Computed values

Formula, Space group, Functional, Lowest optical phonon at the zone centre (negative if imaginary) [cm⁻¹]
BaTiS3 (barium titanium sulfide), P3m1, SevenNet-l3i5 (machine-learned potential), 78.49